DFT results

DFT-PBEsol gives Zn3InGaO6 (R3m, No. 160) a lattice constant a of 3.289 Å, a lattice constant c of 41.37 Å, a density of 6.125 g/cm³, a mean distance to the nearest neighbour of 1.971 Å, a shortest distance from Zn to its first shell of neighbours of 1.950 Å and a longest distance from Zn to its first shell of neighbours of 1.994 Å.